{"compound": "BaFe2SnO6", "space_group": "R3", "method": "SevenNet-0 (machine-learned potential)", "remark": "without LO-TO splitting", "ω_max(Γ) [1/cm]": 631}
{"compound": "zirconium nitride", "space_group": "P63/mmc", "experiment": "ZrN (Fm-3m): shear modulus = 160 GPa; ZrN (fcc, Fm-3m): Young's modulus = 510 GPa", "method": "DFT (PBEsol)", "near-Fermi-level density of states (DOS, window half-width ≈ 0.2 eV) [states/eV per atom]": 0.263, "modulus of rigidity (Hill average) [GPa]": 156.4, "polycrystalline Young's modulus (Hill) [GPa]": 392.1, "C11 [GPa]": 503.3, "C12 [GPa]": 148.0, "C13 [GPa]": 134.3}
{"compound": "FeNiB", "space_group": "Ima2", "method": "r2SCAN meta-GGA", "net spin moment [μB per atom]": 0.89}
{"compound": "AlBN2", "space_group": "R3", "method": "PBE+D3(BJ)", "hole effective mass (harmonic mean over directions) [m₀]": 1.365}
{"compound": "La2Ge", "space_group": "P63/mmc", "method": "DFT (PBE)", "remark": "doubtful: it includes the strain energy of another functional's geometry", "E_f [eV/atom]": -0.54}
{"compound": "Mg2SSe", "space_group": "P-4m2", "method": "DFT (PBE)", "calculated VBM–CBM gap [eV]": 2.85}
{"compound": "cuprous chromite", "space_group": "C2/m", "method": "DFT (PBEsol)", "a [angstrom]": 4.930, "cell parameter along the b axis [angstrom]": 2.958, "c [angstrom]": 5.962, "ρ [g/cm³]": 5.836, "average distance from each atom to its closest neighbor [angstrom]": 1.872, "lattice parameter β (conventional cell) [°]": 105.1}
{"compound": "InCuO", "space_group": "Cmme", "method": "PW91", "remark": "doubtful", "near-Fermi-level density of states (DOS, window half-width ≈ 0.2 eV) [states/eV per atom]": 0.098}